Calculated properties

r2SCAN+rVV10 run on HfCo2In (space group Fm-3m) finished: electronic DOS in a window of about ±0.2 eV centered on the Fermi energy = 0.439 states/eV per atom, average v_F = 4.020 10⁵ m/s, spin polarization around the Fermi energy = 24.95 %, largest local magnetic moment (spin contribution) = 0.867 μ_B
DFT-PBEsol run on Au5Ni (space group P4/mmm) finished: electronic DOS in a window of about ±0.2 eV centered on the Fermi energy = 0.457 states/eV per atom, G_H = 30.70 GPa, Hill-averaged Young's modulus = 87.16 GPa, single-crystal elastic constant C11 = 213.3 GPa, single-crystal elastic constant C12 = 156.0 GPa, single-crystal elastic constant C13 = 172.7 GPa
DFT (LDA) run on TiCuAl6 (space group P4/mmm) finished: electronic DOS in a window of about ±0.2 eV centered on the Fermi energy = 0.546 states/eV per atom
OFR2 run on PbGeTe4 (space group I422), +1% biaxial strain in the (001) plane, other dimensions held finished: electronic DOS in a window of about ±0.2 eV centered on the Fermi energy = 0.158 states/eV per atom, strain energy = 1.949 meV atom⁻¹, average in-plane stress (tensile positive) = 1.187 GPa
PBEsol+D3(BJ) run on Si5C (space group I-4m2), at 2.5 gigapascals finished: electronic DOS in a window of about ±0.2 eV centered on the Fermi energy = 0.059 states/eV per atom
BEEF-vdW run on Ta2GeSi3 (space group P4mm) finished: electronic DOS in a window of about ±0.2 eV centered on the Fermi energy = 0.278 states/eV per atom
WC run on Cu3Al5 (space group Cmm2) (remark: doubtful) finished: electronic DOS in a window of about ±0.2 eV centered on the Fermi energy = 0.318 states/eV per atom
DFT-r2SCAN run on NbPt2S6 (space group C2/m) finished: electronic DOS in a window of about ±0.2 eV centered on the Fermi energy = 0.527 states/eV per atom
r2SCAN+rVV10 run on Na2NiO2 (space group R-3m) finished: electronic DOS in a window of about ±0.2 eV centered on the Fermi energy = 0.433 states/eV per atom, spin polarization around the Fermi energy = 75.72 %, largest local magnetic moment (spin contribution) = 1.376 μ_B
TPSS run on Ba2HfTaO6 (space group Fm-3m) finished: electronic DOS in a window of about ±0.2 eV centered on the Fermi energy = 0.202 states/eV per atom
DFT-HSE06 run on TiCuB (space group P-3m1), on the lattice of TiAuB finished: electronic DOS in a window of about ±0.2 eV centered on the Fermi energy = 0.482 states/eV per atom
DFT-PBEsol run on La2NiGa (space group P4/mmm) finished: electronic DOS in a window of about ±0.2 eV centered on the Fermi energy = 0.787 states/eV per atom, average v_F = 3.654 10⁵ m/s, G_H = 18.06 GPa, Hill-averaged Young's modulus = 49.49 GPa, single-crystal elastic constant C11 = 94.86 GPa, single-crystal elastic constant C12 = 45.73 GPa
WC run on Li4CuSi (space group P4/mmm) finished: electronic DOS in a window of about ±0.2 eV centered on the Fermi energy = 0.324 states/eV per atom
SCAN run on MoCrN (space group P4/nmm) finished: electronic DOS in a window of about ±0.2 eV centered on the Fermi energy = 0.424 states/eV per atom
DFT-r2SCAN run on In3BPSb3 (space group R3m), on the lattice of In3BAsSb3 finished: electronic DOS in a window of about ±0.2 eV centered on the Fermi energy = 0.070 states/eV per atom
DFT (LDA) run on Sc2TeS (space group R3m), +2% biaxial strain in the (11-20) plane (remark: doubtful: the average over energy may be far from the value at the Fermi level itself, and can even change the other way) finished: electronic DOS in a window of about ±0.2 eV centered on the Fermi energy = 0.203 states/eV per atom